## amorphous Ga-Zn oxide (Ga:Zn = 1:5), Zn atom (bonded to 3 O; 3.36 Å from the defect) at interstitial H (charge +1; as a hydroxyl; nearest metals Zn at 2.3 Å, Zn at 2.4 Å, Zn at 2.5 Å, Zn at 2.7 Å and Zn at 2.7 Å)
r²SCAN results
remark: not checked against measurements; a learned potential made the glass; includes a lasting rearrangement of the glass; without the cell's charged background, about 0.2 eV higher per unit of positive charge; with the core hole its sign may differ
initial-state Zn 1s binding-energy shift (relative to its element's mean in the defect-free film): 0.58 eV
initial-state Zn 1s binding-energy shift (relative to the same atom without the defect): -0.07 eV

## amorphous In-Zn-O with In:Zn = 1:5, Zn atom (bonded to 4 O; 3.51 Å from the defect) at an O vacancy holding one H (charge -1; as H on metal; the missing O was bonded to 4 Zn; nearest metals Zn at 1.8 Å, Zn at 1.9 Å, Zn at 2.2 Å, Zn at 2.8 Å and Zn at 3.4 Å)
r²SCAN results
remark: not checked against measurements; a learned potential made the glass; it may ionize in a larger cell; metals trap two of the electrons, and in HSE06 such forms are almost never as stable as charge +1; without the cell's charged background, about 0.2 eV higher per unit of positive charge; with the core hole its sign may differ
initial-state Zn 1s binding-energy shift (relative to its element's mean in the defect-free film): 0.12 eV
initial-state Zn 1s binding-energy shift (relative to the same atom without the defect): 0.05 eV

## amorphous In-Zn-O with In:Zn = 1:1, Zn atom (bonded to 4 O; 3.21 Å from the defect) at interstitial H (charge -1; as H on metal; nearest metals Zn at 1.8 Å, In at 1.9 Å, Zn at 2.0 Å, Zn at 3.0 Å and In at 3.1 Å)
r²SCAN results
remark: not checked against measurements; a learned potential made the glass; it may ionize in a larger cell; usually not the lowest form at this charge; without the cell's charged background, about 0.2 eV higher per unit of positive charge; with the core hole its sign may differ
initial-state Zn 1s binding-energy shift (relative to its element's mean in the defect-free film): -0.01 eV
initial-state Zn 1s binding-energy shift (relative to the same atom without the defect): -0.07 eV

## In-Ga-Zn oxide (amorphous, 5:1:6 metal atomic ratio), Zn atom (bonded to 4 O; 3.28 Å from the defect) at interstitial H (charge -1; as H on metal; nearest metals Ga at 1.6 Å, Ga at 2.4 Å, Zn at 2.4 Å, Zn at 2.9 Å and In at 3.2 Å)
r²SCAN results
remark: not checked against measurements; a learned potential made the glass; usually not the lowest form at this charge; without the cell's charged background, about 0.2 eV higher per unit of positive charge; with the core hole its sign may differ
initial-state Zn 1s binding-energy shift (relative to its element's mean in the defect-free film): 0.10 eV
initial-state Zn 1s binding-energy shift (relative to the same atom without the defect): 0.03 eV

## amorphous In-Zn-O with In:Zn = 1:3, Zn atom (neighbours O at 1.85, 1.90 and 1.91 Å; nearest metal Zn at 3.04 Å; 2.46 Å from the defect) at an O vacancy (charge +2; the missing O was bonded to 2 In and 2 Zn; nearest metals In at 2.2 Å, Zn at 2.5 Å, Zn at 2.5 Å, In at 2.7 Å and In at 3.2 Å)
r²SCAN results
remark: not checked against measurements; a learned potential made the glass; without the cell's charged background, about 0.2 eV higher per unit of positive charge; with the core hole its sign may differ
initial-state Zn 1s binding-energy shift (relative to its element's mean in the defect-free film): 0.66 eV
initial-state Zn 1s binding-energy shift (relative to the same atom without the defect): 0.78 eV

## amorphous In-Ga-Zn oxide (In:Ga:Zn = 1:3:6), Zn atom (bonded to 4 O; 2.70 Å from the defect) at an O vacancy holding one H (charge +1; as H on metal; the missing O was bonded to 1 Ga and 3 Zn; nearest metals Ga at 1.7 Å, Zn at 2.1 Å, Zn at 2.4 Å, Zn at 2.8 Å and Zn at 3.3 Å)
r²SCAN results
remark: not checked against measurements; a learned potential made the glass; without the cell's charged background, about 0.2 eV higher per unit of positive charge; with the core hole its sign may differ
initial-state Zn 1s binding-energy shift (relative to its element's mean in the defect-free film): 0.05 eV
initial-state Zn 1s binding-energy shift (relative to the same atom without the defect): 0.32 eV

## In-Ga-Zn oxide (amorphous, 2:1:1 metal atomic ratio), Zn atom (bonded to 5 O; to 4 O without the defect; 2.35 Å from the defect) at interstitial H (charge +1; as a hydroxyl; nearest metals Zn at 2.3 Å, Ga at 2.4 Å, Zn at 2.9 Å, Zn at 3.0 Å and In at 3.0 Å)
r²SCAN results
remark: not checked against measurements; a learned potential made the glass; the structure isn't a minimum in HSE06; without the cell's charged background, about 0.2 eV higher per unit of positive charge; with the core hole its sign may differ
initial-state Zn 1s binding-energy shift (relative to its element's mean in the defect-free film): 0.32 eV
initial-state Zn 1s binding-energy shift (relative to the same atom without the defect): 0.15 eV

## amorphous form of InGaZnO4, Zn atom (bonded to 5 O; 3.89 Å from the defect) at an O vacancy holding one H (charge -1; as H on metal; the missing O was bonded to 1 In, 1 Ga and 1 Zn; nearest metals Zn at 2.0 Å, In at 2.1 Å, Ga at 2.2 Å, Ga at 2.6 Å and Ga at 2.9 Å)
r²SCAN results
remark: not checked against measurements; a learned potential made the glass; it may ionize in a larger cell; metals trap two of the electrons, and in HSE06 such forms are almost never as stable as charge +1; without the cell's charged background, about 0.2 eV higher per unit of positive charge; with the core hole its sign may differ
initial-state Zn 1s binding-energy shift (relative to its element's mean in the defect-free film): -0.39 eV
initial-state Zn 1s binding-energy shift (relative to the same atom without the defect): -0.11 eV

## In-Ga-Zn oxide (amorphous, 1:1:4 metal atomic ratio), Zn atom (bonded to 3 O and 1 H; to 4 O without the defect; 1.96 Å from the defect) at an O vacancy holding two H (charge 0; as two H on metals; the missing O was bonded to 1 Ga and 2 Zn; nearest metals Zn at 1.8 Å, Zn at 1.9 Å, Ga at 2.4 Å, Zn at 3.3 Å and Ga at 3.3 Å)
r²SCAN results
remark: not checked against measurements; a learned potential made the glass; with the core hole its sign may differ
initial-state Zn 1s binding-energy shift (relative to its element's mean in the defect-free film): 0.67 eV
initial-state Zn 1s binding-energy shift (relative to the same atom without the defect): 0.76 eV

## In-Ga-Zn oxide (amorphous, 2:1:3 metal atomic ratio), Zn atom (bonded to 4 O; 3.06 Å from the defect) at interstitial H (charge -1; as a hydroxyl; nearest metals Zn at 2.4 Å, Zn at 2.5 Å, In at 2.6 Å, In at 2.6 Å and In at 2.7 Å)
r²SCAN results
remark: not checked against measurements; a learned potential made the glass; metals trap two of the electrons, and in HSE06 such forms are almost never as stable as charge +1; includes a lasting rearrangement of the glass; without the cell's charged background, about 0.2 eV higher per unit of positive charge; with the core hole its sign may differ
initial-state Zn 1s binding-energy shift (relative to its element's mean in the defect-free film): -0.24 eV
initial-state Zn 1s binding-energy shift (relative to the same atom without the defect): -0.16 eV

## In-Ga-Zn oxide (amorphous, 1:1:2 metal atomic ratio), Zn atom (bonded to 3 O and 1 H; to 4 O without the defect; 1.84 Å from the defect) at an O vacancy holding two H (charge 0; as two H on metals; the missing O was bonded to 2 In and 2 Zn; nearest metals Zn at 2.1 Å, Zn at 2.2 Å, In at 2.2 Å, In at 2.5 Å and Zn at 3.5 Å)
r²SCAN results
remark: not checked against measurements; a learned potential made the glass; with the core hole its sign may differ
initial-state Zn 1s binding-energy shift (relative to its element's mean in the defect-free film): 0.78 eV
initial-state Zn 1s binding-energy shift (relative to the same atom without the defect): 0.52 eV

## amorphous Ga-Zn oxide (Ga:Zn = 1:2), Zn atom (bonded to 4 O; 3.92 Å from the defect) at an O vacancy holding one H (charge +1; as H on metal; the missing O was bonded to 2 Ga and 1 Zn; nearest metals Ga at 1.8 Å, Zn at 1.9 Å, Zn at 2.5 Å, Ga at 3.2 Å and Zn at 3.6 Å)
r²SCAN results
remark: not checked against measurements; a learned potential made the glass; includes a lasting rearrangement of the glass; without the cell's charged background, about 0.2 eV higher per unit of positive charge; with the core hole its sign may differ
initial-state Zn 1s binding-energy shift (relative to its element's mean in the defect-free film): 0.02 eV
initial-state Zn 1s binding-energy shift (relative to the same atom without the defect): 0.17 eV

## In-Ga-Zn oxide (amorphous, 4:2:3 metal atomic ratio), Zn atom (bonded to 5 O; 3.66 Å from the defect) at interstitial H (charge +1; as a hydroxyl; nearest metals Zn at 2.3 Å, In at 2.4 Å, Ga at 2.5 Å, Zn at 2.7 Å and In at 3.0 Å)
r²SCAN results
remark: not checked against measurements; a learned potential made the glass; includes a lasting rearrangement of the glass; without the cell's charged background, about 0.2 eV higher per unit of positive charge; with the core hole its sign may differ
initial-state Zn 1s binding-energy shift (relative to its element's mean in the defect-free film): 0.05 eV
initial-state Zn 1s binding-energy shift (relative to the same atom without the defect): -0.04 eV

## amorphous In-Ga-Zn oxide (In:Ga:Zn = 2:1:2), Zn atom (bonded to 4 O; 3.57 Å from the defect) at an O vacancy (charge 0; the missing O was bonded to 2 In and 2 Zn; nearest metals Zn at 1.8 Å, In at 1.9 Å, Zn at 2.2 Å, In at 2.5 Å and In at 2.9 Å)
r²SCAN results
remark: not checked against measurements; a learned potential made the glass; it may ionize in a larger cell; with the core hole its sign may differ
initial-state Zn 1s binding-energy shift (relative to its element's mean in the defect-free film): 0.61 eV
initial-state Zn 1s binding-energy shift (relative to the same atom without the defect): 0.15 eV

## amorphous In-Zn-O with In:Zn = 1:2, Zn atom (with a share of the trapped electrons; neighbours O at 1.95, 2.03 and 2.06 Å; nearest metal In at 2.62 Å; 2.6 Å from the defect) at interstitial H (charge -1; as a hydroxyl; nearest metals Zn at 2.5 Å, Zn at 2.5 Å, Zn at 2.6 Å, Zn at 2.6 Å and In at 2.7 Å)
r²SCAN results
remark: not checked against measurements; a learned potential made the glass; it may ionize in a larger cell; metals trap two of the electrons, and in HSE06 such forms are almost never as stable as charge +1; without the cell's charged background, about 0.2 eV higher per unit of positive charge; with the core hole its sign may differ
initial-state Zn 1s binding-energy shift (relative to its element's mean in the defect-free film): 0.67 eV
initial-state Zn 1s binding-energy shift (relative to the same atom without the defect): 0.42 eV